Simulation summary

## Zr3Ni4Ge2Si2 [Immm, #71]
vdW-DF-C09 results
theoretical VBM–CBM gap: 0.00 eV

## NbRh, (001) film, about 11 Å thick, with V for the outermost Nb
r2SCAN results
theoretical VBM–CBM gap: 0.00 eV